Computed values

Compound, Symmetry, Method, Bulk modulus [GPa]
Sc4GaSiO, Cmcm, r2SCAN, 100
Cu2IrMg3, "P-3m1, trigonal", r2SCAN, 99
IrNa6O6, "R-3, rhombohedral", r2SCAN, 49
BaCd2P2, P-3m1, r2SCAN+rVV10, 59
niobium triselenide (NbSe3), "P2_1/m, monoclinic", r2SCAN+rVV10, 45
Au3Mg2Sc2, "R-3m, rhombohedral", r2SCAN, 78
Li4ZnP2O8, "P2_1/c, monoclinic", r2SCAN, 65
Ta2Se2S, "P2_1/m, monoclinic", r2SCAN, 84
ZnPtPdZr, "I-4m2, tetragonal", r2SCAN, 174
IrRh6V, "P4/mmm, tetragonal", r2SCAN, 292
HfTiZnGa, I-4m2, r2SCAN, 119
ZnTi2Sn2O7, C2/c, r2SCAN+rVV10, 34
Mn2Pd4InSn, R-3m, r2SCAN, 139
MgLa5, "R32, rhombohedral", r2SCAN, 24
NiAuF, Cmc21, r2SCAN, 82
Al3RuSc2, "P6_3/mmc, hexagonal", r2SCAN, 121